First-principles data

r²SCAN run on Ba3RuO7(101) (P4/mbm), outermost layer O, subsurface BaRuO finished: workfunction = 4.92 eV
r²SCAN run on YIrO5(110) (C2/c), outermost layer a half layer of O, subsurface O, O and Y finished: workfunction = 6.26 eV